Simulation summary

Q: What does MACE-MPA-0 (machine-learned potential) give for BaRhCu₂ [R3̄m]?
A: The formation enthalpy is -0.10 eV atom⁻¹.

Task: estimate the PBEsol+D3(BJ) result for Li₂CuGaF₆ [C2/m].
Answer: formation enthalpy -2.38 eV atom⁻¹

Q: What does DFT (r2SCAN) give for ZrTiCu [P4/mmm]?
A: The formation enthalpy is -0.10 eV atom⁻¹.

Task: estimate the PET-OMAD-S (machine-learned potential) result for MgAl₂Se₄ [Fd3̄m].
Answer: formation enthalpy -0.95 eV atom⁻¹

Q: What does optB88-vdW give for ScGe₂SbSe₅ [Cm]?
A: The formation enthalpy is -0.66 eV atom⁻¹.

Q: What does AM05 give for PbZn₄SeTe₄ [R3m] (remark: doubtful: it includes the strain energy of another functional's geometry)?
A: The formation enthalpy is -0.36 eV atom⁻¹.

Experiment gives SnTe (Fm-3m) a formation enthalpy of -0.314 eV/atom (298 K).
Q: What does vdW-DF-C09 give for SnTe [Cmc21] (remark: doubtful: it includes the strain energy of another functional's geometry)?
A: The formation enthalpy is -0.30 eV atom⁻¹.

Q: What does rMS-RPBEl give for ZnPb₂Se₃ [P3̄m1] (remark: doubtful: it includes the strain energy of another functional's geometry)?
A: The formation enthalpy is -0.36 eV atom⁻¹.

Q: What does r²SCAN+D4 give for Cs2SrF4 [I4/mmm]?
A: The formation enthalpy is -3.46 eV atom⁻¹.

Q: What does DFT (LDA) give for InAl2P2Bi [Cm]?
A: The formation enthalpy is -0.25 eV atom⁻¹.

Task: estimate the DFT (LDA) result for HfMoSi2C4 [P3m1] (remark: doubtful: it includes the strain energy of another functional's geometry).
Answer: formation enthalpy 0.08 eV atom⁻¹

Q: What does HSE06+D3(BJ) give for BiIn₃Se₆ [Pm]?
A: The formation enthalpy is -0.57 eV atom⁻¹.

Task: estimate the MACE-MPA-0 (machine-learned potential) result for Ti₆Ru₂Zn₃Cd [I4mm].
Answer: formation enthalpy -0.30 eV atom⁻¹

Task: estimate the DFT (PBEsol) result for Cd₃Mg₂Te₅ [R3m].
Answer: formation enthalpy -0.56 eV atom⁻¹

Q: What does DFT (PBEsol) give for LaYPd₂Ga₂ [P3̄m1]?
A: The formation enthalpy is -0.85 eV atom⁻¹.

Q: What does DFT (PBEsol) give for chalcopyrite MgGeAs₂?
A: The formation enthalpy is -0.23 eV atom⁻¹.